Q: What does MN15 give for a neutral Zn-on-Cd antisite (site 1 of 3) in MgCd3Zn2Se6 (P3m1) (48-atom cell)?
A: The theoretical widest DOS gap near the Fermi level EF is 2.963 eV and the theoretical ε(lowest unoccupied) − ε(highest occupied) is 2.963 eV.

Task: estimate the DD-r2SCANH result for a neutral Mn vacancy in CsLiMnTe2 (I-4m2) (45-atom cell) (remark: not the ground state).
Answer: theoretical widest DOS gap near the Fermi level EF 2.213 eV, net spin magnetization integrated over the cell 38 μB and maximum spin magnetic moment on a single atom 4.498 μB

Task: estimate the MGGAC result for a neutral Ga vacancy in InGaAl3P5 (P1) (40-atom cell) (remark: doubtful: the cells may be in different spin or electronic states, so their differences needn't come from the stated change).
Answer: theoretical widest DOS gap near the Fermi level EF 1.852 eV and theoretical ε(lowest unoccupied) − ε(highest occupied) 0.000 eV

Task: estimate the DD-r2SCANH result for a Zn dopant on a Cd site in Rb2MgCdF6 (P4/mmm) (1 in 4).
Answer: theoretical widest DOS gap near the Fermi level EF 10.22 eV and theoretical ε(lowest unoccupied) − ε(highest occupied) 10.22 eV

Q: What does DD-PBE0 give for S substituting for Br in BeCu2Br4 (I-42m) (1 in 20)?
A: The theoretical widest DOS gap near the Fermi level EF is 2.555 eV, the theoretical ε(lowest unoccupied) − ε(highest occupied) is 1.737 eV, the net spin magnetization integrated over the cell is 1 μB and the maximum spin magnetic moment on a single atom is 0.278 μB.

Q: What does r2SCAN50 give for La2OS2 (Ibam)?
A: The theoretical widest DOS gap near the Fermi level EF is 4.303 eV and the theoretical ε(lowest unoccupied) − ε(highest occupied) is 4.303 eV.

Q: What does hybrid DFT (HSE06) give for a W dopant on a Si site (site 1 of 3) in HP2-silicon(IV) sulfide (1 in 12)?
A: The theoretical widest DOS gap near the Fermi level EF is 1.924 eV, the theoretical ε(lowest unoccupied) − ε(highest occupied) is 1.924 eV and the net spin magnetization integrated over the cell is 2 μB.

Task: estimate the hybrid DFT (HSE06) result for langasite-type Ba3Ga3Si2NbO14.
Answer: theoretical widest DOS gap near the Fermi level EF 5.252 eV and theoretical ε(lowest unoccupied) − ε(highest occupied) 5.252 eV